First-principles data

r2SCAN meta-GGA run on hexagonal Ga2Ru3Sr in P6/mmm, hexagonal finished: ΔEf = -0.17 eV atom⁻¹
r²SCAN+U run on rhombohedral ReVFeO7 in R3, rhombohedral finished: ΔEf = -1.92 eV atom⁻¹
r2SCAN meta-GGA run on Ba3UO6 in R-3 finished: ΔEf = -3.28 eV atom⁻¹; vs measured: Ba3UO6 (phase not stated): formation enthalpy = -3210.4 kJ/mol (298.15 K, solution calorimetry)
r2SCAN meta-GGA run on BaPt(CN)4 in Immm finished: ΔEf = -0.24 eV atom⁻¹
r2SCAN meta-GGA run on hexagonal BeCu3Zr2 in P6_3/mmc, hexagonal finished: ΔEf = -0.13 eV atom⁻¹
r2SCAN meta-GGA run on orthorhombic ordered Cs0.5Li1.5CdSe2 in Imm2, orthorhombic finished: ΔEf = -1.17 eV atom⁻¹
r²SCAN+rVV10 run on cubic Tl3VS4 (thallium vanadium sulfide) in I-43m, cubic finished: ΔEf = -0.72 eV atom⁻¹
r²SCAN+rVV10 run on Na2CuNiCl6 in P21/c finished: ΔEf = -1.40 eV atom⁻¹
r²SCAN+U run on triclinic TcCoSr2O6 in P-1, triclinic finished: ΔEf = -2.33 eV atom⁻¹
r²SCAN0 run on cubic AlTlRb2F6 in Fm-3m, cubic finished: ΔEf = -3.25 eV atom⁻¹
r2SCAN meta-GGA run on orthorhombic FeMnKSe2 in Pmn2_1, orthorhombic finished: ΔEf = -0.83 eV atom⁻¹
r²SCAN+U run on cubic CoMg2O4 in Fd-3m, cubic finished: ΔEf = -2.06 eV atom⁻¹
r2SCAN meta-GGA run on rhombohedral SrNa4P2 in R-3m, rhombohedral finished: ΔEf = -0.65 eV atom⁻¹
r2SCAN meta-GGA run on triclinic Ni2CuO4 in P-1, triclinic finished: ΔEf = -0.96 eV atom⁻¹
HSE06 hybrid DFT run on Zn4InP in F-43m finished: ΔEf = 0.29 eV atom⁻¹
r2SCAN meta-GGA run on rhombohedral Fe4Sr3O12 in R3m, rhombohedral finished: ΔEf = -1.97 eV atom⁻¹